CaSbO2At (Cmcm) by r²SCAN shifted to the HSE06 gap -> refractive index at 589 nm (along a) 2.49, refractive index at 589 nm (along b) 2.33, refractive index at 589 nm (along c) 2.42
SnIr2Mg8 (Immm) by r2SCAN -> mean Bader charge (Mg) 1.50 e, mean Bader charge (Ir) -4.49 e, mean Bader charge (Sn) -3.01 e
strontium ye'elimite (Sr4Al6O12(SO4)) (I-43m) by r²SCAN shifted to the HSE06 gap -> onset of direct absorption at 10 per μm 7.73 eV, direct absorption at 589 nm 0.00 per μm, efficiency of an ideal solar cell 0.5 μm thick by direct absorption 0.0 %
Sn3GaIr4La2 (P-4m2) by r2SCAN -> states at Fermi level with spin-orbit coupling 0.55 per eV per atom